Simulation summary

rhombohedral lanthanum yttrium selenide (LaY4Se5) in R-3m, No. 166, point defect v_Se⁰ (site 2 of 3), simulation box of 30 atoms by r2SCAN -> DOS within ~0.4 eV of E_F 0.521 states/eV per atom
tetragonal IrRh6Zn intermetallic in P4/mmm, No. 123, point defect Zn_Rh⁰ (next to 2 Ir, 8 Rh and 2 Zn), simulation box of 32 atoms by r²SCAN-L -> DOS within ~0.4 eV of E_F 1.099 states/eV per atom
monoclinic TiMo3S7Se in Pm, No. 6, point defect v_S⁰ (site 3 of 7), simulation box of 24 atoms by GFN1-xTB (tight binding) (remark: doubtful: it relaxed to a cell whose proportions differ from the given one's by over 8%) -> DOS within ~0.4 eV of E_F 0.485 states/eV per atom
La2AgAu3Sn4 in P-4m2, neutral Au vacancy (4-fold site), 30-atom cell by HSE06 -> DOS within ~0.4 eV of E_F 0.337 states/eV per atom
LuPd2Si2 in I4/mmm, neutral Si vacancy, 25-atom cell by HISS -> DOS within ~0.4 eV of E_F 0.367 states/eV per atom
infinite-layer LaNiO2, point defect Sc_Ni, substituted fraction x = 1/8 by PBEsol (remark: doubtful) -> DOS within ~0.4 eV of E_F 0.197 states/eV per atom, spin polarization P close to the Fermi level -7.50 %, net spin magnetization integrated over the cell 1.5 μB, maximum site-projected spin moment 0.718 μB
tetragonal Hf2GaBi3 intermetallic in P-4m2, No. 115 by HSEsol -> DOS within ~0.4 eV of E_F 0.356 states/eV per atom
rhombohedral Sc8CAs3S3 in R-3m, No. 166, point defect Si_As, substituted fraction x = 1/6 by r2SCAN -> DOS within ~0.4 eV of E_F 0.499 states/eV per atom
tetragonal Mg3Pd12Al intermetallic in P4/mmm, No. 123, point defect Mg_Pd⁰ (site 5 of 5), simulation box of 32 atoms by mBEEF -> DOS within ~0.4 eV of E_F 0.691 states/eV per atom
trigonal In4N3P in P3m1, No. 156, point defect Sn_In (site 2 of 4), substituted fraction x = 1/16 by LDA -> DOS within ~0.4 eV of E_F 0.108 states/eV per atom
monoclinic yttrium zirconium antimonide (Y5ZrSb6) in C2/m, No. 12, point defect Zr_Y⁰ (site 2 of 3), simulation box of 36 atoms by r²SCAN+D3(BJ)-ATM -> DOS within ~0.4 eV of E_F 0.320 states/eV per atom
hexagonal Mg14InBi intermetallic in P-6m2, No. 187 by optB88-vdW -> DOS within ~0.4 eV of E_F 0.429 states/eV per atom